crystal & space group & method & remark & result \\
\hline
Ce$_2$ScCo$_6$ & P$\bar{3}$m1, no. 164 & PBE & - & maximum local magnetic moment 0.92 Bohr magnetons; magnetization 0.22 T; unsigned degree of spin polarisation at E$_F$ 35 %; magnetic energy difference ΔE = E$_{other}$ − E$_{FM}$ (lowest-energy other order) 2 meV per magnetic atom \\
CuVBr$_4$ & Cmcm, no. 63 & r²SCAN+U+rVV10 & the magnetic order is undecided & maximum local magnetic moment 2.00 Bohr magnetons; magnetization 0.16 T; magnetic energy difference ΔE = E$_{other}$ − E$_{FM}$ (lowest-energy other order) 3.5 meV per magnetic atom \\